DFT results

Within HSE06, ZrTaW2C4 in C2/m (at 4.5 GPa) is found to have a calculated band gap E_g of 0.00 eV. Within mBJ, tetragonal CuAl3As2Se2 in P-4m2 is found to have a calculated band gap E_g of 1.58 eV. cubic GeF4 in I-43m (under 1 GPa) was studied in AK13, where its calculated band gap E_g equals 7.52 eV. Within HSE06+D3(BJ), triclinic C2H5AsO2 in P1 (under 4 GPa) is found to have a calculated band gap E_g of 5.26 eV.